| formula | symmetry | case | method | remark | result |
|---|---|---|---|---|---|
| tetragonal Pt₅SnP | P4/mmm | - | HSE06 | - | density of states N(E) averaged over approximately E_F ± 0.4 eV 0.274 states/eV per atom |
| Hf3Si2 | P4/mbm | Pd substituting for Si, 4.17% Pd | LDA | - | density of states N(E) averaged over approximately E_F ± 0.4 eV 0.692 states/eV per atom |
| trigonal diniobium carbide (Nb₂C) | P3̄m1 | strontium-on-niobium substitution (SrNb), sublattice concentration 1/18 | PBEsol | - | density of states N(E) averaged over approximately E_F ± 0.4 eV 0.584 states/eV per atom |
| tetragonal Ti₂V₂GeSi | P4mm | - | rev-vdW-DF2 | - | density of states N(E) averaged over approximately E_F ± 0.4 eV 0.604 states/eV per atom |
| trigonal barium disilicide | P3̄m1 | scandium-on-barium substitution (ScBa), x_Sc = 11.1% | r2SCAN | - | density of states N(E) averaged over approximately E_F ± 0.4 eV 0.273 states/eV per atom |
| tetragonal MgRhCu₂ | P4/mmm | - | r2SCAN+SOC | - | density of states N(E) averaged over approximately E_F ± 0.4 eV 0.501 states/eV per atom |
| cubic TiRhCoSn | F4̄3m | - | r2SCAN+rVV10 | not the ground state | density of states N(E) averaged over approximately E_F ± 0.4 eV 0.239 states/eV per atom; spin polarisation of the electronic states near the Fermi level 74.50 %; largest single-site spin moment (m_max) 1.640 μ_B |
| rhombohedral Y₄Zn₃Sn | R3̄m | cadmium-on-tin substitution (CdSn), x_Cd = 25% | PBEsol | - | density of states N(E) averaged over approximately E_F ± 0.4 eV 0.763 states/eV per atom |
| tetragonal diiron boride | I4/mcm | gold-on-iron substitution (AuFe), sublattice concentration 1/16 | HSE06 | - | density of states N(E) averaged over approximately E_F ± 0.4 eV 0.286 states/eV per atom; spin polarisation of the electronic states near the Fermi level -12.40 %; net μ_spin per cell 39.02 μ_B; largest single-site spin moment (m_max) 2.962 μ_B |
| tetragonal YNiB₄ | I4/mmm | - | r2SCAN | - | density of states N(E) averaged over approximately E_F ± 0.4 eV 0.251 states/eV per atom |
| trigonal NbMo₃SSe₇ | P3m1 | neutral interstitial copper (Cuᵢ), 36 atoms/cell | rev-vdW-DF2 | - | density of states N(E) averaged over approximately E_F ± 0.4 eV 0.278 states/eV per atom |
| Pt5Ni7 | C2/m | Pd substituting for Ni (site 2 of 3), 1 in 21 | HSE06 | - | density of states N(E) averaged over approximately E_F ± 0.4 eV 0.283 states/eV per atom; spin polarisation of the electronic states near the Fermi level -18.40 %; net μ_spin per cell 25.55 μ_B; largest single-site spin moment (m_max) 1.244 μ_B |
| orthorhombic rubidium copper trifluoride (RbCuF₃) | Cmmm | strontium-on-rubidium substitution (SrRb), sublattice concentration 1/6 | r2SCAN | - | density of states N(E) averaged over approximately E_F ± 0.4 eV 0.374 states/eV per atom |
| A15 V₃Ir | - | nickel-on-iridium substitution (Ni_Ir), sublattice concentration 1/8 | r2SCAN+rVV10 | - | density of states N(E) averaged over approximately E_F ± 0.4 eV 0.781 states/eV per atom |
| monoclinic Fe₃CoNi₆ | P2₁/m | - | r2SCAN | - | density of states N(E) averaged over approximately E_F ± 0.4 eV 0.648 states/eV per atom; spin polarisation of the electronic states near the Fermi level -58.55 %; largest single-site spin moment (m_max) 3.115 μ_B |
| beta-CoGa | - | - | BEEF-vdW | - | density of states N(E) averaged over approximately E_F ± 0.4 eV 0.618 states/eV per atom |
| La2Rh3Au | R-3m | - | HSE12s | - | density of states N(E) averaged over approximately E_F ± 0.4 eV 0.541 states/eV per atom |
| ZrCoSi | Pnma | Ga substituting for Si, 1 in 8 | HSE06 | - | density of states N(E) averaged over approximately E_F ± 0.4 eV 0.447 states/eV per atom |
| hexagonal Zr₃SnTe₈ | P6₃mc | - | HSE06 | - | density of states N(E) averaged over approximately E_F ± 0.4 eV 0.291 states/eV per atom |
| La2BiO2 | I4/mmm | Ta substituting for Bi, 1 in 5 | HSEsol | - | density of states N(E) averaged over approximately E_F ± 0.4 eV 0.328 states/eV per atom |
| orthorhombic Pd₄Ge | Cmmm | neutral palladium vacancy (VPd) (next to 2 Ge and 9 Pd), 30 atoms/cell | HSEsol | - | density of states N(E) averaged over approximately E_F ± 0.4 eV 0.312 states/eV per atom |
| W3Mo | P4/mmm | - | HSEsol | - | density of states N(E) averaged over approximately E_F ± 0.4 eV 0.350 states/eV per atom |
| Co2Pt3Cu3 | R3m | Ga substituting for Co (next to 6 Co and 6 Cu), 25% Ga | r2SCAN | - | density of states N(E) averaged over approximately E_F ± 0.4 eV 0.694 states/eV per atom; spin polarisation of the electronic states near the Fermi level -25.73 %; net μ_spin per cell 6.518 μ_B; largest single-site spin moment (m_max) 2.122 μ_B |
| NbWMo2Te8 | P-6m2 | As substituting for Te (site 4 of 4), 1 in 32 | HSE06 | doubtful: the cells may differ in a second way, such as a distortion that only some of them made, so their differences needn't come from the stated change | density of states N(E) averaged over approximately E_F ± 0.4 eV 0.287 states/eV per atom |
| tetragonal Fe₇Pt₆Pd | P4/mmm | ruthenium-on-iron substitution (RuFe) (site 1 of 4), x_Ru = 7.14% | r2SCAN | - | density of states N(E) averaged over approximately E_F ± 0.4 eV 0.608 states/eV per atom; spin polarisation of the electronic states near the Fermi level -38.11 %; net μ_spin per cell 45.46 μ_B; largest single-site spin moment (m_max) 3.287 μ_B |
| cubic Rh₇Sn | Fm3̄m | - | r2SCAN+SOC | - | density of states N(E) averaged over approximately E_F ± 0.4 eV 1.047 states/eV per atom |
| orthorhombic ScHfPt | Pnma | - | PBEsol | - | density of states N(E) averaged over approximately E_F ± 0.4 eV 0.721 states/eV per atom |
| B1 zirconium carbide | - | - | r2SCAN+D3(BJ)-ATM | - | density of states N(E) averaged over approximately E_F ± 0.4 eV 0.135 states/eV per atom |
| Sc3CP | Cmcm | N substituting for C, 1 in 6 | PBEsol | doubtful: the average over energy may be far from the value at the Fermi level itself, and can even change the other way | density of states N(E) averaged over approximately E_F ± 0.4 eV 0.744 states/eV per atom |
| Hf3Pt2NiAl3 | P31m | neutral Ni-on-Pt antisite, 27-atom cell | HSE06 | - | density of states N(E) averaged over approximately E_F ± 0.4 eV 0.239 states/eV per atom |
| cubic Cu₃SbSe₄ | P4̄3m | phosphorus-on-selenium substitution (PSe), sublattice concentration 1/16 | PBEsol | - | density of states N(E) averaged over approximately E_F ± 0.4 eV 0.456 states/eV per atom |
| Ba2GaAl | R3m | neutral Al vacancy, 28-atom cell | PBEsol | - | density of states N(E) averaged over approximately E_F ± 0.4 eV 0.985 states/eV per atom |